| formula | space group | system | functional | remark | formation enthalpy [eV] |
|---|---|---|---|---|---|
| TaW₂MoN₄ | #156 | neutral W on the Mo site, 32-atom simulation cell, with respect to the elemental phases | revPBE | doubtful: it includes the strain energy of another functional's geometry | 0.25 |
| VCo2Al | Fm-3m | neutral V vacancy, 32-atom cell, from the pure elements | DFT-PBEsol | - | 2.26 |